{"compound": "InSbF6", "space_group": "C2/m", "method": "r2SCAN", "minimum distance from Sb to its nearest neighbors [angstrom]": 2.190, "d_max from Sb to its first coordination shell [angstrom]": 2.198}
{"compound": "ordered In0.5Al0.25Ga0.25P0.5Sb0.5", "space_group": "Cm", "method": "HSE06", "minimum distance from Sb to its nearest neighbors [angstrom]": 2.636, "d_max from Sb to its first coordination shell [angstrom]": 2.831}